Simulation summary

crystal, symmetry, case, method, remark, result
Ba2MgBi2, Cmc21, "-2.4% uniaxial strain along [010], other dimensions held", HSE06, -, calculated smallest direct gap 0.977 eV
AuCu3-type Al3Pu, -, -, r2SCAN+SOC, not the ground state, maximum absolute local orbital moment 1.591 μB
CuSr, #194, -, PBEsol, -, atomic volume 30 Å3/atom
FeMg2H6, #225, applied [110]–[001] shear of +6.75%, GW (G0W0 from PBE), -, calculated smallest direct gap 2.944 eV
Ga4Ag3PdSrBa, #24, -, r2SCAN, -, unit-cell parameter a 6.420 Å; unit-cell parameter b 6.438 Å; cell length c 21.48 Å; ρ_calc 6.987 g cm⁻³; nearest-neighbor distance averaged over all atoms 2.780 Å; shortest Pd–neighbor distance in the first coordination shell 2.576 Å
SnCl3Br, Pmn21, at 2 GPa, HSE06+D3, -, longest center-to-vertex distance in the Cl coordination polyhedron 2.288 Å; volumetric change -20.69 %
TaCoRu, P63/mmc, -, r2SCAN, -, atomic volume 14 Å3/atom
Sn3P4, #215, at a pressure of 2 GPa, MACE-MPA-0 (machine-learned potential), -, atomic volume 25 Å3/atom
Zr3TiSSe7, #156, ε_biax = +3.6% in the (0001) plane, HSEsol, -, calculated band gap 0.8 eV
AlAu2Y, #225, -, HSE06, -, density of electronic states g(E) within roughly 0.2 eV on either side of the Fermi level 0.339 states/eV per atom
GaInAl2N4, C2/m, -, HSE06, -, unit-cell parameter a 9.988 Å; unit-cell parameter b 2.992 Å; cell length c 5.222 Å; ρ_calc 6.362 g cm⁻³; nearest-neighbor distance averaged over all atoms 2.052 Å; angle between the a and c axes of the conventional cell 99.92 degrees
NbLa2LiO6, #14, -, HSE06, -, calculated band gap 5.2 eV
PtCuMnMg, #216, -, rMS-RPBEl, not the ground state, atomic volume 15 Å3/atom
CuCoAs, #129, -, r2SCAN+SOC, -, total magnetic moment per atom 0.2 Bohr magnetons per atom
LuNiGa5, P4/mmm, -, PBEsol, -, density of electronic states g(E) within roughly 0.2 eV on either side of the Fermi level 0.367 states/eV per atom; GH 50.25 GPa; aggregate Young's modulus Y (VRH) 128.0 GPa; C11 182.3 GPa; C12 35.47 GPa; C13 59.77 GPa
MoPt2, Immm, +1% biaxial strain in the (010) plane, r2SCAN+SOC, -, density of electronic states g(E) within roughly 0.2 eV on either side of the Fermi level 0.600 states/eV per atom; average Fermi velocity 5.097 10⁵ m/s
UAgSi, P63/mmc, -, SevenNet-l3i5 (machine-learned potential), -, atomic volume 19 Å3/atom
SnAl2GaCoSc3Ge, #46, -, PBEsol, -, atomic volume 17 Å3/atom
Pt2FeCr, #25, -, r2SCAN, not the ground state, total magnetic moment per atom 1.6 Bohr magnetons per atom
La6IrO12, R-3, -, AM05+U+SOC, -, total magnetic moment per atom 0.1 Bohr magnetons per atom
K2In3, I4/mmm, -, HLE16, doubtful: the gap is so narrow that the bands may be crossed or inverted, calculated smallest direct gap 0.075 eV
Al6WTa, #12, -, PBEsol, -, ρ_calc 7.150 g cm⁻³; nearest-neighbor distance averaged over all atoms 2.690 Å; unit-cell parameter a 9.193 Å; unit-cell parameter b 3.865 Å; cell length c 7.552 Å; angle between the a and c axes of the conventional cell 114.2 degrees
CsCl-type GaCo, -, ε_biax = -1.5% in the (111) plane, WC, -, density of electronic states g(E) within roughly 0.2 eV on either side of the Fermi level 0.690 states/eV per atom; average Fermi velocity 2.667 10⁵ m/s
NiIr5, #38, at a pressure of 2 GPa, PBEsol, -, density of electronic states g(E) within roughly 0.2 eV on either side of the Fermi level 1.326 states/eV per atom